crystal  symmetry  method  DOS(E<sub>F</sub>) [per eV per atom]
Mg8NiRh2  C2/m  r2SCAN  0.35
tetragonal Ca<sub>2</sub>ZnIn  #123  r2SCAN  0.40
monoclinic CaPtAl<sub>11</sub>  #12  r2SCAN  0.37
rhombohedral La<sub>2</sub>PdAl<sub>6</sub>Si<sub>4</sub>  #166  r2SCAN  0.25
orthorhombic La<sub>3</sub>CuZn  #63  r2SCAN  0.93
CsEuFeO3  Cmcm  r2SCAN+U  0.42
triclinic MnCu<sub>4</sub>Zn<sub>7</sub>  #2  r2SCAN  0.27
YbSn  P4/mmm  r2SCAN  0.61
tetragonal CrRh<sub>3</sub>Ir<sub>12</sub>  #123  r2SCAN  0.87
tetragonal Nb<sub>2</sub>Rh<sub>2</sub>In  #127  r2SCAN  0.55
MgNb2Ni9  P4/mmm  r2SCAN  0.21
orthorhombic CaAu<sub>3</sub>Bi  #63  r2SCAN  0.43
hexagonal AuIn  #194  r2SCAN  0.41
Sr2Pd3ZnGa4  P-4m2  r2SCAN  0.45
hexagonal Ta<sub>4</sub>SiC<sub>2</sub>As  #187  r2SCAN  0.23
monoclinic YbV<sub>4</sub>O<sub>8</sub>  #14  r2SCAN+U  0.34
hexagonal Sr<sub>2</sub>LaGe<sub>6</sub>  #191  r2SCAN  0.41
monoclinic SrCaPd  #14  r2SCAN  0.48
tetragonal NiCuZn<sub>6</sub>  #139  r2SCAN  0.22
tetragonal CoIrZn  #107  r2SCAN  0.39
tetragonal YSnTe  #129  r2SCAN+rVV10  0.46
monoclinic BaAg<sub>3</sub>Sn<sub>2</sub>  #12  r2SCAN  0.50
orthorhombic Y<sub>2</sub>CoSn<sub>4</sub>  #38  r2SCAN  0.55
monoclinic Ta<sub>2</sub>Mo<sub>2</sub>C<sub>3</sub>  #12  r2SCAN  0.40
monoclinic HfZr<sub>2</sub>Co<sub>4</sub>As<sub>4</sub>  #6  r2SCAN  0.37
tetragonal TaVRhIr  #119  r2SCAN  0.58
orthorhombic Hf<sub>7</sub>Co<sub>2</sub>As<sub>2</sub>  #44  r2SCAN  0.67
La3ScSb4  P2/c  r2SCAN+rVV10  0.092
rhombohedral Co<sub>3</sub>Ir<sub>2</sub>  #166  r2SCAN  1.00
monoclinic Pd<sub>2</sub>Ag<sub>3</sub>  #11  r2SCAN  0.40
orthorhombic Eu<sub>4</sub>Ge<sub>4</sub>O<sub>11</sub>  #35  r2SCAN  0.97
hexagonal SrCuSi  #187  r2SCAN  0.50